We ran DFT (LDA) on hexagonal LuCo3B2 [P6/mmm] (on the lattice of ScCo3B2) and found that its calculated band gap is 0.00 eV. As measured, unstrained LuCo3B2 (P6/mmm) has a band gap of 0 eV (a metal, no gap).